Computed values

DFT-r2SCAN run on Y5Ir2Sb in I4/mcm finished: average Bader volume of Y = 18.3 Å^3, average Bader volume of Ir = 34.1 Å^3, average Bader volume of Sb = 43.4 Å^3
DFT-HSE06 run on Ba2LuUO6 in I4/m finished: largest sphere-integrated U moment magnitude = 0.88 Bohr magnetons
DFT-r2SCAN run on Ni5Rh2Zn in Fmmm finished: density of states at the Fermi level = 0.70 per eV per atom
r²SCAN+rVV10 run on CsHgSbCl6 in P312 finished: m_h* (ab plane) = 36 m0, hole effective mass along [001] = 18 m0
r²SCAN with spin–orbit coupling run on tricesium hexafluoroscandate (Cs3ScF6) in P4/mnc finished: spin splitting of the valence band = 0.00 meV, spin-splitting parameter α of the valence band = 0.00 eV Å, CB spin splitting = 0.00 meV, SOC-induced spin-splitting parameter α (conduction band) = 0.00 eV Å
DFT-r2SCAN run on La4PdGa3 in Pmm2 finished: d_NN(Pd–Ga) = 2.66 Å, Ga–Ga nearest-neighbor distance = 2.67 Å, d_NN(La–Pd) = 3.01 Å, d_NN(La–Ga) = 3.16 Å
r²SCAN+rVV10 shifted to the HSE06 gap run on K2AuTlO in P21/m finished: index of refraction for b-polarized light (589 nm) = 1.52, refractive index at 589 nm for light polarized along c = 2.63, index of refraction for 589 nm light polarized perpendicular to the bc-plane = 2.77
r²SCAN+rVV10 run on C22H32NiO4P2S4 in P-1 finished: main component V_zz of the EFG tensor at Ni = -19.5 ×10²¹ V/m², Ni-site field-gradient asymmetry parameter = 0.04, magnitude of e²qQ/h at the Ni site = 76.5 MHz, maximum nickel nuclear quadrupole resonance (NQR) frequency = 38.2 MHz, main component V_zz of the EFG tensor at P = -4.33 ×10²¹ V/m², P-site field-gradient asymmetry parameter = 0.98
DFT-r2SCAN run on SrCu2In2 in C2/m finished: single-crystal elastic constant C46 = 5.5 GPa
DFT-r2SCAN run on CaTiN2 in Pna21 finished: electron effective mass for density of states calculations = 2.2 m0, conduction-band effective DOS at 300 K = 8.3e+19 cm⁻³, energy offset of the second conduction band from the first = 0.06 eV, effective mass of a hole (m*_h) = 1.1 m0, valence band DOS mass = 1.1 m0, N_V (300 K) = 2.8e+19 cm⁻³
DFT-r2SCAN run on Ta6RhIr5 in Immm finished: average Bader volume of Ta = 13.0 Å^3, average Bader volume of Rh = 16.7 Å^3, average Bader volume of Ir = 19.0 Å^3
DFT-r2SCAN run on Ta4SiC2P in P-6m2 finished: reflectivity (450 nm) = 49 %, reflectivity (550 nm) = 56 %, reflectivity (633 nm) = 56 %, reflectivity (650 nm) = 56 %
DFT-r2SCAN run on Ho2SbO2 in I4/mmm finished: optical absorption per unit volume of a small spherical particle in water between 400 and 700 nm = 27 μm²/μm³, optical absorption per unit volume of a small spherical particle in water between 700 and 1350 nm = 3.2 μm²/μm³
r²SCAN+rVV10 run on Cs2SiS3 in C2/m finished: electron effective mass for density of states calculations = 2.1 m0, conduction-band effective DOS at 300 K = 7.4e+19 cm⁻³, energy offset of the second conduction band from the first = 0.28 eV, effective mass of a hole (m*_h) = 6.4 m0, valence band DOS mass = 7.9 m0, N_V (300 K) = 5.6e+20 cm⁻³
DFT-r2SCAN run on YCo3Zn2 in P6/mmm finished: net magnetic moment μ = 0.69 μB/atom
DFT-r2SCAN run on Sc2Pd2GaAl3 in Cm finished: unscreened Drude plasma frequency ħω_p = 3.93 eV, unscreened plasma energy (minimum over polarisation directions) = 3.12 eV, lowest plasmon frequency = 15.30 eV, negative of the ratio of the real to the imaginary part of the permittivity at 633 nm = 0.15, solar absorptance of an opaque sample = 43 %, T_vis of a 10 nm film = 27 %
DFT-r2SCAN run on VRh4Zn2In in P4/mmm finished: density of states at the Fermi level = 0.32 per eV per atom
DFT-r2SCAN run on Cr4GaAl in P4/mmm finished: reflection dip wavelength λ_dip = 630 nm, reflectivity at the dip = 49 %
DFT-r2SCAN run on Pd5Pt6Al in Cmmm finished: average Bader charge of Pd = 0.04 e, average Bader charge of Pt = -0.39 e, average Bader charge of Al = 2.17 e
DFT-r2SCAN run on MgRuF6 in P-31c finished: electron effective mass in the ab plane = 12 m0
r²SCAN+rVV10 run on C16H19OP in Pc finished: d_NN(C–H) = 1.08 Å, C–C nearest-neighbor distance = 1.39 Å, d_NN(P–O) = 1.50 Å
r²SCAN+rVV10 run on CaPbMgCl6 in P-31c finished: main component V_zz of the EFG tensor at Ca = 0.86 ×10²¹ V/m², Ca-site field-gradient asymmetry parameter = 0.00, magnitude of e²qQ/h at the Ca site = 0.847 MHz, maximum calcium nuclear quadrupole resonance (NQR) frequency = 0.181 MHz, main component V_zz of the EFG tensor at Pb = 0.44 ×10²¹ V/m², Pb-site field-gradient asymmetry parameter = 0.00
DFT-r2SCAN run on Gd5Si4 in Pnma finished: average interband dielectric loss factor ε″ over the 800–2500 nm band = 17
r²SCAN+U run on Zn2MnO4 in P4322 finished: shear modulus of elasticity = 71.5 GPa, tensile modulus = 190 GPa, lateral contraction ratio ν = 0.33, ρ = 5.74 g/cc, bulk modulus (K) = 184 GPa, universal anisotropic index = 0.45